r2SCAN molecular dynamics gives one impact of a neutral 15 eV Ar atom on clean Si(100)-p(2×2) (buckled dimers) + 10.2 Cl/nm² (incident along the normal, aimed at a point 0.1 Å from the highest Si atom, on a line that passes 1.85 Å from Cl 1.0 Å above the top and 0.10 Å from Si at the top, slab at 0 K, at the moment of the greatest force on the projectile) (remark: one trajectory, not a mean) a F_net on the projectile of 19.1 eV/Å, a projectile–nearest Si distance of 1.80 Å, a projectile depth coordinate measured from the host's highest atom (positive into the solid) of -1.69 Å and an E_k(projectile) of 2.50 eV.
r2SCAN molecular dynamics gives one impact of a neutral 25 eV Xe atom on free-standing SLG (incident along the normal, aimed at a point 0.1 Å from the highest C atom, on a line that passes 0.10 Å from C at the top and 1.36 Å from C at the top, slab at 0 K, at the moment of the greatest force on the projectile) (remark: one trajectory, not a mean) a F_net on the projectile of 16.8 eV/Å, a projectile–nearest C distance of 2.15 Å, a projectile depth coordinate measured from the host's highest atom (positive into the solid) of -1.50 Å and an E_k(projectile) of 11.32 eV.
r2SCAN molecular dynamics predicts that one impact of a neutral 50 eV Ar atom on clean m-HfO2(-111) (incident at 30° from the normal, on a line that passes 1.97 Å from O 1.0 Å below the top and 0.48 Å from Hf 1.5 Å below the top, slab at 0 K, at the moment of the greatest force on the projectile) (remark: one trajectory, not a mean) has a F_net on the projectile of 124.4 eV/Å, a projectile–nearest Hf distance of 1.42 Å, a projectile depth coordinate measured from the host's highest atom (positive into the solid) of 0.11 Å and an E_k(projectile) of 9.46 eV.
r2SCAN molecular dynamics predicts that one impact of a neutral 50 eV Ar atom on reconstructed amorphous Al2O3 with F (incident along the normal, aimed at a point 0.1 Å from the highest Al atom, on a line that passes 0.84 Å from F 1.3 Å above the top and 0.10 Å from Al at the top, slab at 0 K, at the moment of the greatest force on the projectile) (remark: one trajectory, not a mean; a learned potential made the glass) has a F_net on the projectile of 38.5 eV/Å, a projectile–nearest Al distance of 1.54 Å, a projectile depth coordinate measured from the host's highest atom (positive into the solid) of -1.26 Å and an E_k(projectile) of 13.21 eV.